At the r2SCAN+rVV10//rev-vdW-DF2 level, cyclo[C(CHC)CH(O)CHCHCH] adsorbed on Rh(100) (remark: the same calculation in rev-vdW-DF2 missed its lab check) shows a formation energy referenced to gas-phase CH4, H2O and H2 of 7.37 eV.
At the r2SCAN-D4//ωB97X-D3(BJ) level, the silylation Cu(acac)2 + SiHCl3 → Cu(SiCl3)(acac) + acacH in the gas phase (Hacac: acetylacetone (enol), acac: acetylacetonate) (remark: not checked against measurements) shows a 298 K reaction enthalpy of 98.5 kJ/mol.
According to HSE06 on r2SCAN geometries, interstitially incorporated W in amorphous Si2N2O (charge +1, Fermi level at mid-gap, mean over cells' lowest sites) (remark: not checked against measurements; a learned potential made the glass; the guest binds to a flaw of the glass in some cells) has an E_sol (ref. free W atom) of -3.87 eV.
According to PBEsol, the band of the Al-O stretch of OH bonded to two Al and Hf (one mode per cell) at the reacting site before the step O-HfCl3* + H2O → O-HfCl2(OH)* + HCl (earlier: HfCl4 binds at O-H and loses Cl as HCl) on hydroxylated α-Al2O3(0001), with 15.3 bridging OH per nm² (1.4 nm² cell) (remark: not checked against measurements; less sure, as it couples to atoms that were held; rough, from few k-points) has an integrated IR absorption intensity per cell, summed over both in-plane polarisations of 280 km/mol.
According to DD-PBE0 on HSE06 geometries, W on Si's site in zinc-blende SiGe in F-43m (an ordered alloy, charge 0, spin 1, about Td symmetry, nucleus: Ge with 3 Si at 2.40 Å and 1 W at 2.49 Å, 2.49 Å from the atom with the most spin, mean of 4 alike) (remark: the isotropic part lacks core polarization) has a ⁷³Ge isotropic HF parameter a of 13.0 MHz and a uniaxial part (A∥ − A_iso)/2 of the Ge-73 hyperfine tensor of 0.61 MHz.
At the HSE06 on r2SCAN geometries level, a Zn atom (bonded to 5 O; 3.92 Å from the defect) at interstitial H (charge +1; as a hydroxyl; nearest metals Zn at 2.4 Å, Zn at 2.4 Å, In at 2.6 Å, Ga at 2.7 Å and In at 2.9 Å) in amorphous In-Ga-Zn oxide (In:Ga:Zn = 5:1:6) (remark: such values missed their lab check; a learned potential made the glass) shows a ⁶⁷Zn NMR quadrupolar coupling parameter C_Q of -24.6 MHz.
At the PBEsol level, the band of the rock of CH3 bonded to C (the 3rd highest in wavenumber of 4 such; 2 modes per cell) at the reacting site after the step AlMe2(OiPr) → AlMe(OiPr)* + Me* on bare (0001)-oriented Ru (1.0 nm² cell) (remark: not checked against measurements; the product may have lower forms) shows an IR intensity per cell with the field normal to the surface of 1.5 km/mol.
At the PBEsol on HSE06 geometries level, a N-on-O substitution in bixbyite In2O3 in Ia-3 (charge +2, spin 1/2, about C1 symmetry, nucleus: O with 1 N at 1.39 Å and 2 In at 2.21 to 2.48 Å, 1.39 Å from the atom with the most spin) shows an isotropic hyperfine interaction with the oxygen-17 nucleus of -12.6 MHz, a ¹⁷O dipolar hyperfine coupling T (A∥ = a_iso + 2T) of -44.5 MHz, a C_Q(¹⁷O) of -10.1 MHz and an atomic spin population (Voronoi partitioning) of 0.258 electrons.
According to r²SCAN, an In atom (bonded to 6 O; 3.69 Å from the defect) at an O vacancy holding one H (charge -1; as H on metal; the missing O was bonded to 2 In and 1 Ga; nearest metals In at 2.0 Å, Ga at 2.2 Å, In at 2.3 Å, In at 3.4 Å and Ga at 3.6 Å) in non-crystalline In–Ga–Zn oxide with [In]:[Ga]:[Zn] = 3:1:1 (remark: such values missed their lab check, which had only other elements; a learned potential made the glass; metals trap two of the electrons, and in HSE06 such forms are almost never as stable as charge +1) has a QCC C_Q for In-115 of -244 MHz and an EFG tensor asymmetry of 0.17.
At the harmonic transition-state theory on rev-vdW-DF2 level, W(CH3)(CH)(ads) → W(CH)(ads) + CH3(ads) on W(110) (remark: this method missed its lab check on barriers) shows a log10(k_1/s⁻¹), forward step, T = 200 °C of 6.3, a log10(k_1/s⁻¹), forward step, T = 300 °C of 7.5, a log10(k_1/s⁻¹), forward step, T = 400 °C of 8.2 and a log10 of the site-normalized backward rate constant in s⁻¹ at unit coverages, 300 °C of 8.7.
At the transition-state theory on HSE06-D3(BJ)//r2SCAN+rVV10 with a ωB97M-V cluster correction level, the reaction N-Ta(NH2)(NMe2)3* + NH3 → N-Ta(NH2)2(NMe2)2* + HNMe2 (co-reactant's ligand exchange; following N-H* + Ta(NMe2)5 → N-Ta(NMe2)4* + HNMe2 and then N-Ta(NMe2)4* + NH3 → N-Ta(NH2)(NMe2)3* + HNMe2; the grafted Ta is bonded to one NH of the surface) on (0001) surface of β-Si3N4 covered with NH2 (6.0 nm⁻²) and NH (6.0 nm⁻²) (1.50 nm² cell) (remark: r2SCAN+rVV10 missed its lab check on barriers) shows a log_10 k(300 °C) for barrier crossing by the adsorbed reactant (k in s⁻¹) of 6.0 and a log_10 k(400 °C) for barrier crossing by the adsorbed reactant (k in s⁻¹) of 7.1.
At the rev-vdW-DF2 level, Al(CH3)2 on the Al-terminated (110) surface of Al3Ti precovered with 8.6 Br/nm² (1.4 nm² cell) (remark: the surface itself rearranges; the layer rearranges into a lower form than its reference; the layer has a lower arrangement that the search missed; may include a further rebuilding of the surface) shows a net atoms-in-molecules (AIM) charge of the adsorbate of 0.82 e, an adsorbate-induced work function change of -0.32 eV and a maximum harmonic vibrational wavenumber of the adsorbate of 3020 cm^-1.
At the BEEF-vdW on rescaled rev-vdW-DF2 geometries level, one palladium atom replacing a host atom in the outermost atomic plane of the stepped (321) face of molybdenum (remark: the same calculation in rev-vdW-DF2 missed its lab check on pure metals) shows a substitution energy E_sub (Pd on the Mo site, elemental solid reference states) of -0.83 eV and an E_seg (vs. equivalent site 4.0 Å deep, negative when this site is preferred) of -1.72 eV.
According to r2SCAN on PBEsol geometries, randomly placed Zr atoms on Cu sites in cubic Cu in Fm-3m (2.9 per 100 lattice sites) has a Fermi-level DOS per atom of 0.32 states/(eV atom).
According to rev-vdW-DF2//r2SCAN+rVV10, the removal of one surface atom as Nb(g) on Nb(110) + 1.1 I/nm² (adsorbed on the bare surface) (0.92 nm² cell) (remark: not checked against measurements; an upper bound) has a minimum removal energy over the sites sampled, any ligands coming from the surface of 8.62 eV.
According to r²SCAN, an O atom (bonded to 1 Ga and 3 Zn; 3.96 Å from the defect) at an O vacancy with one H 3.5 Å away (charge -1; as H on metal; the missing O was bonded to 3 In and 1 Ga; the metals nearest to the vacant site are In at 1.6 Å, In at 1.8 Å, In at 2.2 Å, Zn at 3.5 Å and Ga at 3.6 Å) in non-crystalline InGaZnO4 (remark: such values missed their lab check; a learned potential made the glass; metals trap two of the electrons, and in HSE06 such forms are almost never as stable as charge +1) has a ¹⁷O quadrupolar coupling constant C_Q of 1.06 MHz and an EFG tensor asymmetry of 0.68.
At the transition-state theory with Eckart tunneling on PW6B95-D3(BJ)//ωB97X-D3(BJ) level, the gas-phase oxidative addition W(CO)5 + HF → WHF(CO)5 (remark: the same calculation in ωB97M-V missed its lab check on rates; may be far slower at low pressure) shows a decadic logarithm of the reaction rate constant in cm³ per molecule per second at 100 °C in the high-pressure limit of -21.2, a decadic logarithm of the reaction rate constant in cm³ per molecule per second at 200 °C in the high-pressure limit of -19.4, a decadic logarithm of the reaction rate constant in cm³ per molecule per second at 300 °C in the high-pressure limit of -18.2 and a decadic logarithm of the reaction rate constant in cm³ per molecule per second at 400 °C in the high-pressure limit of -17.3.
According to r2SCAN+rVV10//rev-vdW-DF2, the reaction CoCp2* → Co(cyclo[CCHCHCHCH])(Cp)* + H* on Co/Si-terminated CoSi(100) precovered with 2.6 N(CH3)2 per nm² (1.56 nm² cell) (remark: the same calculation in rev-vdW-DF2 missed its lab check on clean surfaces' barriers; the slab's lower magnetic state isn't used) has a ΔE_a,app (covered − clean), with gas-phase reference states of 0.53 eV.
According to HSE06 on r2SCAN geometries, interstitial Na at the Te core of the 30° Shockley partial in CdTe in F-43m (Burgers vector 1/6⟨112⟩, line along ⟨110⟩, glide plane (111), lowest core structure found, one defect per 18.5 Å of line) (remark: the same calculation in r2SCAN missed its lab check in Si; includes the potential of a charged line, which depends on the cell) has a dislocation binding energy of the defect with charge +1, positive if attractive of 0.83 eV.
At the harmonic transition-state theory on r2SCAN+rVV10//rev-vdW-DF2 level, the reaction cyclo[C(CH3)(NCH3)N(CH3)SiH2]* → cyclo[C(CH3)(NCH3)N(CH3)SiH]* + H* on Ni/Si-terminated NiSi(010) (axes b < a < c) (remark: the same calculation in rev-vdW-DF2 missed its lab check on barriers; a bond is so stretched that an adsorbate may be little more than its pieces; no saddle, as the path falls straight to the products) shows a log10(k_1/s⁻¹), forward step, T = 200 °C of 13.0, a log10(k_1/s⁻¹), forward step, T = 300 °C of 13.1 and a log10(k_1/s⁻¹), forward step, T = 400 °C of 13.1.
According to r²SCAN, interstitial Br in ZrN in Fm-3m (most stable site, Br takes a site of N and pushes that atom out, Br next to 4 N and 6 Zr, host N displaced off the lattice sites) has a closest Br-N contact of 2.38 Å, a closest Br-Zr contact of 2.47 Å and a distance from Br to the nearest ideal N lattice site (vacant) of 0.35 Å.
According to DD-r2SCAN, a Re-on-Mg substitution in MgO (net spin 2 μB at charge +3 and 3 μB at charge +2) (remark: such values missed their lab check) has a PL band width W(0 K) for electron capture by the +3 state of 0.78 eV.
At the PBEsol on rescaled r2SCAN geometries level, one bromine atom introduced into the amorphous Ru50Ta50 structure (in one cell, at the most stable site, with nearby atoms Ru 2.43, Ru 2.49, Ta 2.50, Ru 2.63, Ta 2.65, Ta 2.72, Ta 3.20 Å away, without zero-point energy) (remark: not checked against measurements; a most stable site has a host atom moved to another place, and a lower one may have been missed; a learned potential made the glass) shows an incorporation energy per atom at the most stable site (Br2 gas reference) of 1.32 eV.
According to B2GP-PLYP-D3(BJ)//ωB97X-D3(BJ), the gas-phase dissociative ionization e⁻ + GeH2(NMe2) → GeH2 + NMe2⁺ (rearranged) + 2 e⁻ (remark: not checked against measurements) has a thermochemical threshold E_th(0 K) of 7.92 eV.
At the PBE0-D3(BJ) on r2SCAN+rVV10 geometries level, the reaction Si-O + HBr → Si-Br + H-O of one molecule with one Si-O bond in glassy Hf2Si2O5N2 (at one 1.67 Å bond picked as typical, with the attacked Si bonded to 2 O and 2 N, and the leaving O to 2 Si at an angle of 129° to the bond) (remark: the same calculation in r2SCAN+rVV10 missed its lab check on reaction energies; a learned potential made the glass; other bonds change too; the search is unsure in glasses with a metal) shows an energy change on reaction, starting from the free gas and the gas-free glass (negative when favoured) of 1.07 eV.
At the r²SCAN level, N on Se's site in 2H-WSe2 in P63/mmc (net spin 1 μB at charge 0 and 0 μB at charge -1) (remark: from an extrapolated curve; such barriers missed their lab check, and real ones can be far lower) shows a height of the crossing point above the initial-state minimum in the configuration coordinate diagram, hole capture at q = -1 of 0.80 eV.
According to transition-state theory on ωB97M-V//PBE0-D3(BJ) with Lindemann falloff, the gas-phase reaction Co(Me-amd)2 → Co(Me-amd)(CH3) + CH3NCNCH3 (Me-amd: N,N'-dimethylacetamidinate) (remark: this method missed its lab check on main-group rates; a ground state's spin is unsure; a bond opens before this saddle, over an unknown barrier) has a log₁₀ k_ub (s⁻¹), upper bound at T = 300 °C and p(N2) = 100 Pa of -7.5.
According to TASK, In on As's site near the interface of HfO2 on In-terminated InAs(001) (5.0 Å into the InAs from interface 2, the lower cation-terminated (001) face of InAs against HfO2, at a site bonded to 4 In) (remark: one site in one model; includes a wider rearrangement of the stack; the same calculation in HSE06 missed its lab check) has a spacing of the (q/q−1) and (q+1/q) charge transition levels, U_eff = ε(q/q−1) − ε(q+1/q), at q = +2 of 0.21 eV.
At the r2SCAN-D4//ωB97X-D3(BJ) level, the gas-phase proton-transfer reaction Pt(NH2)F5 + NH3 → Pt(NH2)2F4 + HF (remark: the same calculation in ωB97M-V missed its lab check on transition metals' reaction enthalpies; spin-contaminated; a species has a lower, rearranged form; strong spin-orbit coupling is left out) shows a 298 K reaction enthalpy of -89.0 kJ/mol.
At the HSE06 on r2SCAN geometries level, a Zn atom (bonded to 3 O; 2.38 Å from the defect) at interstitial H (charge -1; as a hydroxyl; nearest metals Zn at 2.4 Å, Ga at 2.4 Å, Zn at 2.5 Å, Zn at 2.6 Å and Ga at 2.6 Å) in amorphous In-Ga-Zn oxide (In:Ga:Zn = 1:3:6) (remark: such values missed their lab check; a learned potential made the glass; metals trap two of the electrons, and in HSE06 such forms are almost never as stable as charge +1; includes a lasting rearrangement of the glass) shows a ⁶⁷Zn NMR quadrupolar coupling parameter C_Q of 17.2 MHz.
At the HSE06 (partly with r2SCAN force constants) + T-matrix and Boltzmann transport level, interstitial P in cubic BAs in F-43m (charge +1, no free-carrier scattering) (remark: the same calculation in r2SCAN missed its lab check on dopants that give free carriers; from a small supercell, whose images affect the defect strongly) shows a κ_lat(300 K) at a defect concentration of 1×10¹⁷ cm⁻³ of 1570 W/m·K, a κ_L at room temperature with 1 × 10¹⁸ defects/cm³ of 1230 W/m·K, a lattice thermal conductivity at room temperature for a defect concentration of 1 × 10¹⁹ cm⁻³ of 450 W/m·K and a k_ph (300 K, defect conc. 1e20 cm⁻³) of 88.3 W/m·K.
According to ωB97M-V/SMD//B3LYP-D4 with no outer waters and a literature proton hydration energy, the dissociation equilibrium [TiO(C3H4O4)(H2O)4]²⁺ ⇄ H⁺ + [TiO(C3H3O4)(H2O)3]⁺ + H2O in aqueous medium (ligand, in any protonation state: malonate) (remark: this method missed its lab check; the method's mean absolute error on like measurements is 4.1 log units) has an acid ionization constant (pK_a) at 25 °C of -9.2 and a ΔG°_rxn(25 °C) of -52.6 kJ/mol.